compound & symmetry & case & functional & total magnetic moment per atom [Bohr magnetons per atom] \\
\hline
FeNi(11$\bar{2}$0) surface & R$\bar{3}$m, no. 166 & 3.8 Å thick layer & r²SCAN & 1.91 \\
AlCr$_3$O$_4$Cl$_4$ & Amm2, no. 38 & nanosheet, 1L & LDA & 0.75 \\